Simulation summary

According to LAK on r2SCAN geometries, an In atom (bonded to 5 O; 2.17 Å from the defect) at an O vacancy (charge 0; the missing O was bonded to 3 In and 1 Ga; nearest metals In at 1.7 Å, In at 2.2 Å, Ga at 2.2 Å, In at 2.3 Å and Ga at 3.5 Å) in non-crystalline InGaZnO₄ (remark: such values missed their lab check, which had only other elements; a learned potential made the glass; it may ionize in a larger cell) has a ¹¹⁵In quadrupole coupling C_Q (eQV_zz/h) of -145 MHz. At the HSE06 on r2SCAN geometries level, an In atom (bonded to 5 O; to 6 O without the defect; 2.52 Å from the defect) at an O vacancy (charge +2; the missing O was bonded to 3 In; nearest metals In at 2.5 Å, In at 2.7 Å, In at 2.8 Å, In at 2.9 Å and In at 3.6 Å) in non-crystalline In₂O₃ (remark: such values missed their lab check, which had only other elements; a learned potential made the glass) shows a ¹¹⁵In quadrupole coupling C_Q (eQV_zz/h) of 281 MHz. At the HSE06 on r2SCAN geometries level, an In atom (bonded to 5 O; 2.79 Å from the defect) at an O vacancy holding one H (charge +1; as H on metal; the missing O was bonded to 3 In; nearest metals In at 1.9 Å, In at 2.2 Å, In at 2.8 Å, In at 3.3 Å and In at 3.6 Å) in amorphous In-Ga-Zn oxide (In:Ga:Zn = 10:1:1) (remark: such values missed their lab check, which had only other elements; a learned potential made the glass) shows a ¹¹⁵In quadrupole coupling C_Q (eQV_zz/h) of 330 MHz. According to r2SCAN meta-GGA, an In atom (bonded to 5 O at 2.08 to 2.17 Å) (the lower in coupling of 2 such) in amorphous mixed oxide of indium, gallium and zinc in the atomic proportions 4:1:1 (defect-free, quenched sample 2) (remark: such values missed their lab check, which had only other elements; a learned potential made the glass; the sign means little, as η is near 1) has a ¹¹⁵In quadrupole coupling C_Q (eQV_zz/h) of 100 MHz and a quadrupolar asymmetry parameter η_Q of 0.98.